1. LiCo3O5 in Cm: r2SCAN+U D_calc 5.58 g/cm^3, signed distance to the hull of all other phases (positive above) 109 meV per atom
2. CsGaSe2 in No. 15: r²SCAN formation energy -1.16 eV per atom